Relaxed structures from a DFT study of an O vacancy near the interface of orthorhombic HfO2(100) on amorphous Al2O3

They can include metastable forms and reference structures, such as a clean host or a free molecule. Learned potentials proposed many of the starting structures, and made any amorphous part.

A periodic cell (Al108Hf100O361), relaxed in HSE06:
569
Lattice="11.312 11.2991 0 -11.2096 11.2991 0 0 0 24.4026" pbc="T T T"
O -4.118 15.251 0.038
O 7.142 15.25 0.031
O -7.651 8.154 0.108
O 3.607 8.151 0.11
O -3.781 8.68 0.113
O 7.488 8.67 0.113
O -6.77 10.74 0.087
O 4.489 10.738 0.092
O -5.029 12.891 0.091
O 6.231 12.892 0.086
O 1.376 3.401 0.155
O -2.672 6.099 0.158
O 1.438 14.7 0.166
O -6.53 15.775 0.235
O 4.731 15.778 0.233
O -2.616 17.393 0.171
O -1.217 10.049 0.37
O 10.046 10.051 0.372
O -0.172 6.462 0.526
O -9.444 10.96 0.526
O 1.814 10.957 0.526
O -2.256 13.481 0.496
O 9.015 13.485 0.503
O -0.118 17.765 0.53
Hf -4.862 11.064 0.936
Hf 6.399 11.067 0.936
Hf -2.432 4.239 1.133
Hf 4.132 6.369 1.052
Hf -9.31 12.961 1.117
Hf 1.954 12.956 1.122
Hf -2.381 15.535 1.142
Hf 4.185 17.67 1.052
Hf -0.202 8.329 1.212
Hf -0.15 19.635 1.218
Hf 1.067 5.066 1.412
Hf 1.12 16.365 1.416
Hf -3.735 7.197 1.496
Hf -8.016 9.699 1.456
Hf 3.245 9.697 1.458
Hf -1.368 11.921 1.547
Hf 9.894 11.922 1.546
Hf -5.69 14.328 1.459
Hf 5.573 14.331 1.457
Hf -3.684 18.494 1.502
O -7.446 13.105 1.815
O 3.817 13.106 1.818
O -3.116 10.906 1.966
O 8.146 10.905 1.965
O -0.661 4.037 2.077
O 1.539 8.559 2.069
O -0.609 15.336 2.081
O 1.593 19.859 2.071
O -5.354 6.16 2.223
O 5.905 6.159 2.226
O -1.833 7.907 2.405
O -1.781 19.203 2.408
O 0.434 1.149 2.482
O 2.802 5.631 2.515
O -6.172 10.181 2.452
O 5.089 10.181 2.455
O 0.484 12.449 2.484
O -3.915 14.705 2.549
O 7.348 14.707 2.545
O 2.855 16.93 2.516
O -7.401 7.968 2.715
O 3.858 7.968 2.716
O -5.163 12.507 2.682
O 6.1 12.508 2.679
O 1.631 3.388 2.762
O -2.92 5.65 2.776
O -0.711 10.236 2.837
O 1.682 14.688 2.767
O -2.87 16.947 2.783
O -0.656 21.529 2.836
O 0.402 6.362 3.12
O -4.167 8.513 3.111
O 7.094 8.513 3.112
O -8.599 10.883 3.133
O 2.66 10.886 3.131
O 0.455 17.661 3.122
O -1.833 13.059 3.218
O 9.43 13.056 3.22
O -6.328 15.227 3.225
O 4.934 15.228 3.223
Hf -2.478 9.622 3.685
Hf 8.784 9.622 3.685
Hf -6.871 11.932 3.706
Hf 4.392 11.933 3.704
Hf -0.147 2.883 3.76
Hf -4.68 5.109 3.842
Hf 2.119 7.398 3.77
Hf -0.095 14.183 3.764
Hf -4.631 16.407 3.846
Hf 2.172 18.698 3.771
Hf 3.066 4.069 4.105
Hf -1.407 6.338 4.066
Hf -5.942 8.614 4.079
Hf 5.319 8.615 4.08
Hf -10.445 10.851 4.094
Hf 0.815 10.852 4.094
Hf -3.675 13.129 4.069
Hf 7.587 13.129 4.066
Hf 3.12 15.368 4.105
Hf -1.355 17.637 4.069
O 0.955 8.816 4.649
O -3.558 11.063 4.626
O 7.703 11.063 4.624
O -8.036 13.306 4.625
O 3.226 13.306 4.625
O -1.29 4.31 4.664
O -5.823 6.577 4.697
O 5.438 6.577 4.699
O -1.238 15.609 4.667
O 1.007 20.115 4.65
O 0.16 1.29 5.114
O 2.414 5.815 5.117
O -2.071 8.081 5.071
O -6.577 10.361 5.102
O 4.683 10.361 5.101
O 0.21 12.588 5.115
O 2.466 17.114 5.117
O -2.02 19.38 5.072
O -4.294 14.83 5.174
O 6.968 14.83 5.17
O -5.426 12.594 5.345
O 5.836 12.594 5.342
O 1.309 3.539 5.382
O -3.194 5.809 5.356
O -7.71 8.091 5.356
O 3.55 8.091 5.356
O -0.925 10.333 5.406
O 10.336 10.334 5.404
O 1.361 14.837 5.383
O -3.143 17.107 5.36
O -0.186 6.549 5.815
O -4.669 8.824 5.806
O 6.592 8.824 5.806
O 2.081 11.05 5.834
O -9.179 11.05 5.835
O -2.41 13.322 5.826
O 8.851 13.322 5.825
O -6.89 15.581 5.844
O 4.372 15.581 5.843
O -0.135 17.848 5.817
Hf -2.549 4.069 6.39
Hf 4.212 6.338 6.388
Hf -0.295 8.598 6.376
Hf -4.775 10.858 6.368
Hf 6.487 10.858 6.367
Hf -9.265 13.082 6.383
Hf 1.997 13.082 6.383
Hf -2.498 15.368 6.393
Hf 4.263 17.637 6.387
Hf -0.244 19.898 6.377
Hf 0.961 5.122 6.715
Hf -3.526 7.389 6.701
Hf -8.01 9.654 6.728
Hf 3.251 9.655 6.727
Hf -1.269 11.909 6.71
Hf 9.993 11.91 6.709
Hf -5.736 14.157 6.733
Hf 5.526 14.157 6.73
Hf 1.013 16.42 6.715
Hf -3.475 18.689 6.702
O -5.207 6.23 7.249
O -0.726 3.961 7.295
O 6.053 6.23 7.252
O 1.529 8.542 7.289
O -2.976 10.77 7.3
O 8.286 10.77 7.297
O -7.443 12.998 7.292
O 3.819 12.998 7.29
O -0.675 15.261 7.297
O 1.58 19.84 7.288
O 0.467 1.114 7.718
O 2.734 5.644 7.698
O -1.759 7.924 7.743
O 0.517 12.412 7.717
O 7.296 14.7 7.747
O 2.785 16.943 7.697
O -1.707 19.222 7.744
O -6.216 10.165 7.776
O 5.046 10.165 7.773
O -3.965 14.7 7.751
O 1.612 3.373 8.026
O -2.838 5.644 7.961
O -7.368 7.916 7.971
O 3.893 7.916 7.971
O -0.642 10.156 7.998
O -5.083 12.438 8.006
O 6.179 12.438 8.002
O 1.664 14.67 8.025
O -2.788 16.943 7.965
O -0.589 21.456 7.997
O 0.395 6.257 8.448
O 7.163 8.474 8.45
O 0.446 17.555 8.449
O -4.1 8.473 8.451
O -8.562 10.752 8.494
O 2.699 10.753 8.491
O -1.831 13.046 8.477
O 9.431 13.046 8.475
O -6.312 15.255 8.483
O 4.95 15.255 8.48
Hf -0.189 2.844 9.02
Hf -4.654 5.128 8.988
Hf 2.123 7.351 8.981
Hf -2.431 9.669 9.047
Hf 8.83 9.67 9.046
Hf -6.832 11.868 9.021
Hf 4.432 11.867 9.019
Hf -0.137 14.142 9.02
Hf -4.603 16.428 8.991
Hf 2.174 18.651 8.981
Hf -1.411 6.357 9.335
Hf -10.429 10.766 9.284
Hf 0.833 10.762 9.282
Hf 3.147 15.288 9.348
Hf -1.359 17.657 9.336
Hf 3.095 3.989 9.351
Hf -5.889 8.535 9.384
Hf 5.374 8.535 9.383
Hf -3.632 13.132 9.405
Hf 7.629 13.131 9.402
O -5.909 6.495 9.815
O 5.354 6.495 9.819
O 0.94 8.757 9.906
O -8.021 13.248 9.921
O 3.242 13.248 9.916
O 0.992 20.058 9.906
O -1.23 4.332 9.981
O -3.569 11.107 9.957
O 7.69 11.107 9.952
O -1.179 15.63 9.983
O 2.442 5.717 10.224
O 2.492 17.015 10.221
O 0.198 1.193 10.282
O 0.247 12.488 10.279
O -4.227 14.871 10.34
O 7.036 14.871 10.334
O -1.997 8.085 10.392
O -1.944 19.387 10.392
O -3.23 5.852 10.515
O -6.534 10.3 10.482
O 4.729 10.298 10.476
O -3.177 17.152 10.52
O -7.747 8.03 10.63
O 3.515 8.029 10.63
O -0.986 10.381 10.594
O 10.278 10.385 10.593
O 1.307 3.463 10.694
O -5.491 12.63 10.681
O 5.77 12.628 10.679
O 1.357 14.759 10.689
O -4.529 8.849 11.001
O 6.734 8.846 10.998
O 8.898 13.317 11.148
O -0.192 6.582 11.172
O -9.165 10.883 11.176
O 2.098 10.88 11.17
O -2.364 13.316 11.152
O -6.873 15.525 11.213
O 4.385 15.522 11.211
O -0.142 17.88 11.173
Hf -9.337 12.858 11.497
Hf 1.925 12.855 11.488
Hf -2.668 4.136 11.625
Hf 4.086 6.259 11.603
Hf -0.246 8.705 11.621
Hf -2.613 15.437 11.626
Hf 4.135 17.556 11.599
Hf -0.196 20.007 11.62
Hf -4.77 10.812 11.673
Hf 6.492 10.81 11.674
Hf 0.799 5.028 11.881
Hf -3.421 7.379 11.936
Hf 0.85 16.324 11.877
Hf -3.366 18.683 11.941
Hf -7.886 9.508 12.089
Hf 3.377 9.507 12.085
Hf -1.238 11.901 12.14
Hf 10.022 11.907 12.142
Hf -5.887 14.028 12.186
Hf 5.371 14.023 12.187
O -5.38 6.783 12.329
O 5.887 6.781 12.335
O -0.856 4.089 12.636
O -0.804 15.38 12.636
O 2.361 5.894 12.713
O -2.868 10.627 12.665
O 8.397 10.627 12.651
O -7.807 13.266 12.73
O 3.452 13.251 12.726
O 2.41 17.196 12.707
O 1.492 8.496 12.761
O 1.54 19.795 12.76
O 0.399 1.624 12.903
O 0.454 12.913 12.897
O -4.12 14.686 12.944
O 7.138 14.68 12.937
O -2.959 5.68 13.069
O -1.621 8.05 13.091
O 5.188 9.777 13.141
O -0.202 10.301 13.078
O -2.892 16.984 13.078
O -1.564 19.352 13.093
O -0.156 21.601 13.082
O -6.074 9.782 13.158
O -5.112 12.223 13.171
O 6.148 12.219 13.172
O -7.459 7.685 13.392
O 3.806 7.679 13.392
O -3.901 8.21 13.812
O 7.366 8.224 13.812
O -1.867 1.942 13.886
Al -0.333 2.953 13.925
O 1.365 3.856 13.881
Al -5.657 7.753 13.871
Al 5.611 7.763 13.868
O -8.416 10.403 13.872
O 2.851 10.406 13.868
O -1.809 13.229 13.886
Al -0.272 14.239 13.917
O 1.42 15.152 13.861
Al 2.104 7.135 14.018
Al -2.619 9.469 14.043
Al 8.648 9.486 14.045
Al 2.154 18.43 14.014
O -6.804 15.071 14.125
O 4.455 15.058 14.113
Al 2.882 2.877 14.163
Al 1.184 9.879 14.165
Al 2.931 14.167 14.155
Al 1.229 21.173 14.168
Al -3.308 14.005 14.33
Al 7.944 14.014 14.336
O 0.317 6.34 14.431
O 0.363 17.626 14.432
Al -3.601 5.717 14.712
Al -1.12 7.324 14.7
Al -3.536 17.004 14.716
Al -1.063 18.625 14.697
O -5.353 6.05 14.778
O 5.93 6.052 14.787
Al -4.843 11.63 14.798
Al 6.43 11.641 14.805
Al -7.071 9.916 14.974
Al 4.191 9.924 14.976
Al 4.47 5.152 15.178
O -3.514 10.511 15.224
O 7.778 10.551 15.213
Al 4.513 16.428 15.177
O 2.754 5.791 15.338
O 1.578 8.395 15.262
O 2.802 17.082 15.329
O 1.625 19.684 15.258
O -3.19 4.124 15.392
Al 0.969 4.938 15.379
O -1.264 9.015 15.36
O -3.104 15.41 15.394
Al 1.03 16.225 15.372
O -1.219 20.306 15.368
O -6.026 8.489 15.462
O 5.234 8.5 15.452
O -4.247 13.11 15.462
O 6.99 13.134 15.466
O -8.891 13.39 15.53
O 2.353 13.407 15.53
O -0.49 3.843 15.567
O -10.512 10.931 15.608
O 0.758 10.941 15.604
O -0.414 15.109 15.566
O -2.369 6.575 15.705
O -2.314 17.885 15.723
O -6.222 11.289 15.771
O 5.046 11.29 15.771
O -8.05 9.917 16.494
O 3.212 9.928 16.495
Al -9.575 12.187 16.486
Al 1.678 12.203 16.493
Al -1.922 3.966 16.637
Al -0.298 9.922 16.555
Al -1.836 15.199 16.639
Al -0.274 21.233 16.565
O 4.462 4.926 16.937
Al 6.203 8.233 16.922
Al 2.201 8.622 16.92
Al 8.091 10.163 16.941
Al -3.097 10.26 16.919
O 4.476 16.157 16.93
Al 2.242 19.914 16.915
Al -5.181 8.111 16.969
O 1.161 5.218 17.2
Al -3.917 13.284 17.154
Al 7.34 13.279 17.158
O 1.21 16.511 17.197
O -2.225 2.313 17.253
O -3.448 8.59 17.29
O -2.166 13.568 17.276
Al 2.915 5.659 17.447
O -4.645 6.432 17.406
O -1.501 10.83 17.421
O 9.719 10.825 17.428
Al 2.963 16.946 17.446
O -4.496 17.822 17.407
Al -6.942 10.969 17.459
Al 4.322 10.978 17.461
Al -2.74 6.855 17.629
Al -2.623 18.035 17.624
O 0.438 1.348 17.73
O -3.968 11.591 17.712
O 7.302 11.6 17.723
O 0.49 12.659 17.747
O 3.133 18.666 17.737
O 3.061 7.372 17.759
O 0.713 9.146 17.785
O -8.436 11.951 17.833
O 2.829 11.966 17.83
O 0.755 20.444 17.78
O -5.942 9.394 17.893
O 5.306 9.387 17.895
O -4.762 14.549 17.854
O 6.471 14.503 17.909
Al 5.964 16.138 17.893
Al -5.256 16.189 17.88
O -2.308 5.061 17.965
O -2.2 16.3 17.968
O -0.979 7.138 18.228
Al 10.08 12.459 18.19
O -0.925 18.431 18.222
Al -1.168 12.439 18.256
Al 0.21 5.839 18.57
Al 0.272 17.133 18.572
O -6.186 11.588 18.992
O 5.073 11.583 18.994
Al -9.592 12.387 19.143
Al 1.682 12.401 19.147
O 3.09 5.338 19.271
Al 0.032 8.319 19.275
O 3.142 16.644 19.273
Al 0.094 19.626 19.28
Al -4.35 11.418 19.426
Al 6.91 11.407 19.432
O 1.195 6.984 19.481
O 1.259 18.293 19.456
Al -6.281 9.221 19.582
Al 4.97 9.206 19.58
O -5.366 16.248 19.64
O -1.127 2.101 19.745
O 1.651 2.844 19.71
O -3.316 6.79 19.706
Al 3.037 7.231 19.732
O 1.715 14.156 19.716
O 5.868 16.238 19.655
O -3.233 18.07 19.713
Al 3.098 18.536 19.727
O -0.463 4.728 19.757
O -6.292 7.48 19.842
O -8.058 9.19 19.815
O 3.196 9.182 19.823
O -1.058 13.445 19.768
O -0.389 16.054 19.795
Al -2.267 5.132 19.936
O 4.967 7.469 19.856
O -2.439 11.504 19.934
O -10.741 11.142 19.957
O 0.518 11.162 19.955
O 8.776 11.472 20.001
Al -2.192 16.428 19.986
O -1.484 8.879 20.117
O -1.422 20.168 20.124
Al 3.024 3.879 20.212
Al 3.09 15.186 20.219
O -3.185 3.694 20.301
Al -4.988 6.453 20.324
Al 6.285 6.459 20.331
O -4.852 9.994 20.333
O 6.392 9.979 20.334
O -4.427 12.934 20.332
O -6.784 14.138 20.293
O 4.473 14.131 20.299
O -3.134 15.008 20.315
Al 0.062 3.19 20.383
Al -6.801 12.386 20.422
Al 4.471 12.382 20.427
O 6.812 12.92 20.354
Al 0.14 14.511 20.407
Al -4.972 14.685 20.448
Al 6.287 14.672 20.434
O -8.479 11.867 20.495
O 2.787 11.866 20.497
Al -1.045 10.553 20.644
Al 10.201 10.558 20.644
Al -2.646 13.291 20.617
Al 8.599 13.268 20.619
Al -9.22 10.218 20.73
Al 2.042 10.221 20.729
O 0.802 8.933 20.957
O 0.871 20.213 20.96
Al -2.398 7.676 21.127
Al -2.332 18.974 21.146
O -1.985 5.979 21.554
O -1.932 17.275 21.588
O 3.014 7.16 21.788
O 3.073 18.461 21.784
O 2.498 4.284 21.91
O -6.232 11.616 21.941
O 2.559 15.59 21.916
O -3.552 8.699 22.026
O 7.71 8.693 22.026
O 5.028 11.608 21.95
O 0.199 2.752 22.093
O -4.877 6.252 22.061
Al -4.961 10.274 22.085
Al 6.299 10.268 22.084
O 0.268 14.059 22.11
O -4.818 17.544 22.065
O -5.029 14.815 22.262
O 6.226 14.823 22.254
O 0.462 6.333 22.434
Al 0.273 8.087 22.39
O -8.498 10.08 22.404
O 2.761 10.077 22.406
O 10.254 10.546 22.394
O -1.019 10.554 22.393
O -2.514 13.363 22.388
O 8.737 13.362 22.391
O 0.518 17.636 22.439
Al 0.329 19.39 22.397
O -5.991 8.879 22.529
O 5.271 8.873 22.539
Al 2.121 5.886 22.631
Al 2.179 17.192 22.633
Al -7.689 8.535 22.786
Al 3.571 8.531 22.787
Al 1.77 2.978 22.89
O -1.437 7.973 22.881
Al 1.84 14.283 22.902
O -1.381 19.275 22.89
Al -4.705 7.769 23.096
Al 6.559 7.765 23.101
Al 3.681 11.448 23.099
Al -7.579 11.453 23.096
Al -1.246 5.992 23.279
Al 7.275 13.794 23.344
Al -1.184 17.292 23.303
Al -1.125 2.471 23.404
Al -2.452 9.563 23.385
Al 8.81 9.563 23.389
O 7.396 10.842 23.38
O -3.864 10.85 23.376
O -8.49 12.91 23.39
O 2.778 12.909 23.398
Al -3.968 13.79 23.36
Al -1.066 13.771 23.408
Al -5.185 16.272 23.39
Al 6.074 16.276 23.384
O -1.261 4.221 23.768
O 0.812 8.913 23.814
Al 0.257 10.654 23.791
O -1.202 15.518 23.781
O 0.869 20.214 23.821
Al 0.312 21.954 23.791
O -0.147 1.108 24.21
O -0.097 12.406 24.215
O -5.37 6.672 24.314
O 5.892 6.667 24.317
O 2.424 5.819 24.355
O 2.476 17.122 24.357
